Within LAK, antimony(V) oxide (Sb2O5) in C2/c (remark: doubtful: it includes the strain energy of another functional's geometry) is found to have a ΔEf of -1.6 eV per atom. In experiments on it, the formation enthalpy is -971.9 kJ/mol (298 K). Hf4Pt4TlInSb2 in I-4 was studied in MN12-SX, where its computed energy gap equals 1.3 eV. Cu4In2Al2S6TeSe in P1 (at 1 GPa) was studied in HSE06, where its computed lowest direct bandgap equals 1.870 eV. USbS in P4/nmm was studied in MACE-MPA-0 (machine-learned potential), where its VRH shear modulus G equals 50.59 GPa, its polycrystalline Young's modulus (Hill) equals 123.8 GPa, its second-order elastic constant C11 equals 137.8 GPa, its second-order elastic constant C12 equals 80.11 GPa, its second-order elastic constant C13 equals 23.15 GPa and its second-order elastic constant C33 equals 149.3 GPa. the Eu-Au-Ag-Sn compound Eu2Au4AgSn3 in P-4m2 was studied in r2SCAN, where its magnetic moment equals 1.4 Bohr magnetons per atom. indium(III) fluoride (InF3) in R-3c was studied in LDA, where its CBM effective mass equals 0.69 m_e. Within PBEsol, the Pt-Rh-Al compound Pt5Rh2Al7 in Cmmm is found to have a V/N of 14 Å³ per atom. Within HSE06, ruthenium indium fluoride (RuInF6) in R-3m (remark: not the ground state) is found to have a maximum local spin moment of 1.890 μB.